Computed values

| formula | space group | case | functional | remark | result |
|---|---|---|---|---|---|
| NbMoS4 (niobium molybdenum sulfide) | - | nanosheet, +1.5% uniaxial strain in its plane, at right angles to a shortest lattice vector | GFN1-xTB (tight binding) | - | density of states within about 0.2 eV of the Fermi energy 0.843 states/eV per atom; E_strain 1.543 meV atom⁻¹; uniaxial membrane stress (negative in compression) 0.967 N/m |
| Re1 Se1 Sn1 Te3 | No. 156 | - | rev-vdW-DF2 | - | density of states within about 0.2 eV of the Fermi energy 0.664 states/eV per atom |
| VSnS4 (vanadium tin sulfide) | No. 65 | at 3 GPa | r2SCAN | - | density of states within about 0.2 eV of the Fermi energy 0.254 states/eV per atom; spin polarization near the Fermi level 68.15 %; max. atomic spin moment m_s 1.286 μB |
| ordered Hf0.5Zr0.5N | No. 123 | -2% uniaxial strain along [100] | PBEsol | - | density of states within about 0.2 eV of the Fermi energy 0.299 states/eV per atom; average electron speed at the Fermi level 10.28 10⁵ m/s; E_strain 5.294 meV atom⁻¹; uniaxial tensile stress (negative in compression) -7.473 GPa |
| Bi2RuAlO6 (bismuth ruthenium aluminum oxide) | No. 148 | - | PBEsol | - | density of states within about 0.2 eV of the Fermi energy 0.441 states/eV per atom; spin polarization near the Fermi level -86.32 %; max. atomic spin moment m_s 0.718 μB |
| intermetallic ZrVMn | No. 74 | on the lattice of ZrNbMn | PBE | doubtful | density of states within about 0.2 eV of the Fermi energy 0.819 states/eV per atom; spin polarization near the Fermi level 15.69 %; max. atomic spin moment m_s 1.921 μB |
| ZrTaC2 (zirconium tantalum carbide) | No. 166 | - | vdW-DF-cx | - | density of states within about 0.2 eV of the Fermi energy 0.289 states/eV per atom; average electron speed at the Fermi level 7.162 10⁵ m/s |
| δ-tungsten mononitride | - | +2% biaxial strain in the (0001) plane | PBEsol | - | density of states within about 0.2 eV of the Fermi energy 0.497 states/eV per atom; average electron speed at the Fermi level 7.106 10⁵ m/s; E_strain 16.56 meV atom⁻¹; average in-plane stress (σ_xx + σ_yy)/2 (tensile > 0) 12.70 GPa |
| Pt4Ge3Si3 | P-6m2 | +3% uniaxial strain along [11-20], other dimensions held | PBE | - | density of states within about 0.2 eV of the Fermi energy 0.365 states/eV per atom; E_strain 8.013 meV atom⁻¹; uniaxial tensile stress (negative in compression) 5.074 GPa |
| ordered Zr0.5Hf0.5C | No. 59 | on the lattice of ZrTiC2 | r2SCAN | - | density of states within about 0.2 eV of the Fermi energy 0.118 states/eV per atom |
| Mg2Ag3In3 | P-6m2 | - | PBE | - | density of states within about 0.2 eV of the Fermi energy 0.297 states/eV per atom |
| AuInSe2 (gold indium selenide) | No. 156 | - | PBE | - | density of states within about 0.2 eV of the Fermi energy 0.180 states/eV per atom; shear modulus (VRH average) 9.23 GPa; Young's modulus (Voigt–Reuss–Hill average) 25.24 GPa; second-order elastic constant C11 77.20 GPa; second-order elastic constant C12 57.12 GPa; second-order elastic constant C13 11.67 GPa |
| CdCuZnTe3 (cadmium copper zinc telluride) | No. 44 | +1% uniaxial strain along [010], other dimensions held | PBEsol | - | density of states within about 0.2 eV of the Fermi energy 0.444 states/eV per atom; E_strain 0.616 meV atom⁻¹; uniaxial tensile stress (negative in compression) 0.718 GPa |
| Ge3 Pd1 Pt3 Si1 | No. 6 | - | r2SCAN | - | density of states within about 0.2 eV of the Fermi energy 0.247 states/eV per atom |
| intermetallic TiTaRu2 | No. 225 | at 12 GPa | PBE | doubtful | density of states within about 0.2 eV of the Fermi energy 0.793 states/eV per atom |
| ordered NiSi0.25Ge0.75 | No. 6 | +2% uniaxial strain along [010] | PBEsol | - | density of states within about 0.2 eV of the Fermi energy 0.271 states/eV per atom; E_strain 1.942 meV atom⁻¹; uniaxial tensile stress (negative in compression) 2.064 GPa |
| IrRu2Co | P-6m2 | - | PBE | - | density of states within about 0.2 eV of the Fermi energy 0.929 states/eV per atom; spin polarization near the Fermi level 1.70 %; max. atomic spin moment m_s 1.274 μB |
| HfTaCSi | R3m | on the lattice of HfMoCSi | PBEsol | - | density of states within about 0.2 eV of the Fermi energy 0.693 states/eV per atom; average electron speed at the Fermi level 3.577 10⁵ m/s |
| intermetallic LuYOsMg | No. 216 | +1.6% uniaxial strain along [110] | r2SCAN | - | density of states within about 0.2 eV of the Fermi energy 0.574 states/eV per atom; average electron speed at the Fermi level 4.661 10⁵ m/s; E_strain 1.467 meV atom⁻¹; uniaxial tensile stress (negative in compression) 1.382 GPa |
| Na4BaCS | P-6m2 | on the lattice of Na4SrCS | r2SCAN | - | density of states within about 0.2 eV of the Fermi energy 0.399 states/eV per atom |
| Mo2 Re1 S5 Se1 | - | nanosheet, +1.6% biaxial strain in its plane | PBE | doubtful | density of states within about 0.2 eV of the Fermi energy 0.327 states/eV per atom |
| intermetallic Ru2RhPt | No. 156 | - | revTPSS | doubtful: the k-mesh, or the interpolation on it, may be too coarse | density of states within about 0.2 eV of the Fermi energy 1.205 states/eV per atom |
| Sn4GePb3 | Pm | - | PBE | - | density of states within about 0.2 eV of the Fermi energy 0.214 states/eV per atom |
| Sc2VN3 (scandium vanadium nitride) | No. 164 | +2.4% uniaxial strain along [11-20] | LDA | - | density of states within about 0.2 eV of the Fermi energy 0.286 states/eV per atom; E_strain 7.545 meV atom⁻¹; uniaxial tensile stress (negative in compression) 10.21 GPa |
| A15 Nb3Al | Pm-3n | - | RPBE | - | density of states within about 0.2 eV of the Fermi energy 1.458 states/eV per atom |
| As2 F2 Sb1 Ta1 | No. 187 | - | LDA+U | - | density of states within about 0.2 eV of the Fermi energy 0.278 states/eV per atom |
| MnReS4 (manganese rhenium sulfide) | No. 10 | - | PBEsol | - | density of states within about 0.2 eV of the Fermi energy 0.358 states/eV per atom; spin polarization near the Fermi level -15.27 %; max. atomic spin moment m_s 0.928 μB |
| PtCo2Al6 | P4/mmm | - | PBE | - | density of states within about 0.2 eV of the Fermi energy 0.513 states/eV per atom |
| ordered CdS0.5Te0.5 | No. 166 | - | PBEsol | - | density of states within about 0.2 eV of the Fermi energy 0.252 states/eV per atom; average electron speed at the Fermi level 5.383 10⁵ m/s |
| Ti3MoN2 | Imm2 | -2% biaxial strain in the (100) plane | PBEsol | doubtful: the average over energy may be far from the value at the Fermi level itself, and can even change the other way | density of states within about 0.2 eV of the Fermi energy 0.653 states/eV per atom |
| L12 Pt3Sn | - | - | WC | - | density of states within about 0.2 eV of the Fermi energy 0.310 states/eV per atom; average electron speed at the Fermi level 3.027 10⁵ m/s |
| FeNiB (iron nickel boride) | No. 69 | - | RPBE | - | density of states within about 0.2 eV of the Fermi energy 0.751 states/eV per atom; spin polarization near the Fermi level -17.48 %; max. atomic spin moment m_s 1.867 μB |